Q: What does r²SCAN give for an O vacancy near the interface of monoclinic HfO<sub>2</sub>(001) on amorphous SiO<sub>2</sub> (1.5 Å into the monoclinic HfO2 from interface 1, at a site bonded to 3 Hf, Fermi level at the VBM of monoclinic HfO2, against O2 molecules) (remark: one site in one model; not checked against measurements)?
A: The formation energy (charge +2) is 1.26 eV, the formation energy (charge +1) is 3.85 eV, the formation energy (charge 0) is 7.12 eV, the formation energy (charge -1) is 11.73 eV and the formation energy (charge -2) is 16.77 eV.

Task: estimate the B2GP-PLYP-D3(BJ)//ωB97X-D3(BJ) result for the gas-phase reaction e + IrOF → IrF + O⁺ + 2e (remark: not checked against measurements; includes a large, rough spin-orbit shift).
Answer: thermochemical threshold energy at 0 K 19.81 eV

Q: What does r2SCAN+rVV10 give for one H2O molecule in amorphous Al3O3N (at one cell's lowest site, centred 2 Å from the nearest atom of the undisturbed glass, closest contact H to O 1.42 Å, at rest) (remark: a learned potential made the glass; bonds of the glass change; for the intact gas, which may also react with the glass)?
A: The harmonic wavenumber of the guest with the glass held still (highest mode) is 2710 cm-1, the harmonic wavenumber of the guest with the glass held still (2nd highest mode) is 2470 cm-1, the harmonic wavenumber of the guest with the glass held still (3rd highest mode) is 1650 cm-1, the harmonic wavenumber of the guest with the glass held still (4th highest mode) is 1240 cm-1, the harmonic wavenumber of the guest with the glass held still (5th highest mode) is 1140 cm-1 and the harmonic wavenumber of the guest with the glass held still (6th highest mode) is 860 cm-1.

Task: estimate the HSE06 ΔSCF on r2SCAN+rVV10 geometries result for a C atom (in C5H15N2Si; bonded to 3 H and N; one of 4 alike) of the adsorbed product of the step O-H* + SiMe2(NMe2)2 → O-SiMe(NMe2)2* + CH4 on OH-terminated amorphous SiO<sub>2</sub> (4.1 OH nm⁻²) (areal coverage of 0.69 per square nanometer) (remark: not checked against measurements; one small patch, and a learned potential made the glass; the surface is metastable, as it has a lower form; the product may have lower forms).
Answer: core-level C 1s binding-energy shift (relative to C bonded to 3 H and N in gaseous SiMe2(NMe2)2) -0.05 eV

Q: What does transition-state theory on rev-vdW-DF2//r2SCAN+rVV10 give for the reaction IiPr → C9H15N2* + H* (by C-H scission, on the surface's metal atoms; IiPr = 1,3-diisopropylimidazol-2-ylidene) on TiN (100), bare (cell footprint 1.16 nm², gas pressure set to 10 Pa) (remark: this method missed its lab check on sticking probabilities; crowded by its periodic images)?
A: The Arrhenius activation energy of the reaction from the adsorbed state (250 °C) is 1.53 eV and the log10 of the rate constant of the reaction from the adsorbed state in s⁻¹ (250 °C) is -2.5.

Q: What does r2SCAN+rVV10//rev-vdW-DF2 give for CHCHCH(ads) on Ni(111) (remark: the same calculation in rev-vdW-DF2 missed its lab check)?
A: The formation energy (against CH4(g) and H2(g)) is 3.31 eV.

Task: estimate the DD-PBE0 result for interstitial O in amorphous In-Ga-Zn oxide (In:Ga:Zn = 1:4:1) (at a site where it rests at charge 0 as a peroxide ion, with O bonded to Ga at 1.92 Å, Ga at 1.95 Å, and O bonded to Ga at 2.03 Å, Zn at 2.06 Å) (remark: a learned potential made the glass; not checked against measurements, and a related check on crystals missed; a single hole may be bound too weakly; one site in one model).
Answer: effective correlation energy U -0.60 eV

Task: estimate the r2SCAN+rVV10 result for Mo(C6H6)2 adsorbed on a full inhibitor layer of bis(dimethylamino)dimethylsilane (bound by SiMe2(NMe2)2 → SiC4H12N* + C2H6N*; 1.3 per nm²) on pristine W(110) (1.48 nm² supercell) (remark: not checked against measurements; a structure isn't fully relaxed).
Answer: molecular adsorption energy (negative if bound) -0.63 eV